Gd<sub>2</sub>Mo<sub>2</sub>O<sub>7</sub> [I4<sub>1</sub>/a]; r2SCAN+U; calculated bandgap energy 0.8 eV
vanadium monoxide (VO) [Pmmn]; harmonic phonons in HSE06 (as a correction to r2SCAN's, with PBEsol+U's Born charges); mean phonon wavenumber at the HSE06 level 350 cm^-1; ZPE (HSE06) 65.1 meV per atom; lowest phonon frequency at cell-doubling wavevectors (HSE06, negative if imaginary) 137 cm^-1; upper limit of the phonon spectrum calculated with HSE06 621 cm^-1; one-dimensional root-mean-square displacement of oxygen at 0 K (HSE06) 0.0515 Å; O mean force constant ⟨F⟩ from HSE06 190 N/m
erbium nickel silicide (ErNi6Si4) [P-6m2]; linear response in r2SCAN; λ<sub>e</sub>-ph 0.30
NaMgAl3 [I-4m2]; DFT (r2SCAN); rms group velocity of electrons at the Fermi energy 8.90 10⁵ m/s; ω<sub>p</sub> (E ∥ a) 5.99 eV; plasma frequency ω<sub>p</sub> along b 5.99 eV; unscreened plasma frequency along c 3.42 eV
SbSe2 [C2/m]; G0W0@r2SCAN; G₀W₀ onset energy for fast impact ionization by hot electrons 4.87 eV; one-shot GW band gap adopted for the impact-ionization rate calculation 1.46 eV; onset energy of fast impact ionization for holes (G0W0) 3.7 eV; G0W0 electron lifetime at 15 eV above the CBM 0.47 fs
Dy2Ni2Sn [P4/mbm]; DFT (r2SCAN); ΔH<sub>f</sub> -0.6 eV atom⁻¹
Zr<sub>4</sub>SiN<sub>2</sub> [Cmcm]; DFT (r2SCAN); ΔH<sub>f</sub> -1.4 eV atom⁻¹
Li<sub>2</sub>NiMn(PO<sub>4</sub>)<sub>2</sub> [P2<sub>1</sub>/m]; r2SCAN+U (remark: with a line 91% as strong at 939 cm⁻¹); wavenumber of the most intense infrared absorption band 1021 cm^-1
CuCd<sub>2</sub>GaTe<sub>4</sub> [I-42m]; HSEsol; ΔH<sub>f</sub> -0.5 eV atom⁻¹
Mn<sub>3</sub>As [Cmcm], j: 0.65, double counting: fixed, bands: r2scan, kelvin: 600; r2SCAN+DMFT at 600 K with J = 0.65 eV and a fixed double counting, paramagnetic, with an assumed rate for phonons; ρ (paramagnetic, DMFT, T = 600 K) 198 μΩ·cm; DMFT thermopower in the paramagnetic state at 600 K 0.6 uV/K
AlB2-type tantalum diboride [P6/mmm]; DFT (r2SCAN); width of the photon-energy interval showing hyperbolic behaviour 0.00 eV; CIE 1976 a,b chroma 1; L* value 87; CIE a* 0.00; CIE b* 1; plasma energy (minimum over polarisation directions) 9.15 eV
Li<sub>6</sub>In<sub>3</sub>Sn(100) [P2<sub>1</sub>/m]; DFT (r2SCAN); γ<sub>surf</sub> 0.6 J/m²
BaHg2Bi [Pnma]; r2SCAN, from the Fermi surface; mean free-carrier plasma frequency ω<sub>pl</sub> 2.70 eV
Hf<sub>4</sub>RhHg(001) [P4/mmm]; DFT (PBEsol); workfunction 4.1 eV
SrTa<sub>4</sub>O<sub>11</sub> [P6<sub>3</sub>22]; hybrid DFT (HSE06); calculated bandgap energy 5.1 eV
BaSn<sub>3</sub> [P6<sub>3</sub>/mmc]; DFT (PBEsol); electron-phonon-coupling-weighted log-average phonon energy 8.0 meV; London penetration depth λ<sub>L</sub> in the clean limit 49 nm; clean-limit coherence length 481 nm; superconducting gap variation over the Fermi surface 37 %; λ<sub>ep</sub>⟨(ħω)²⟩ 56 meV²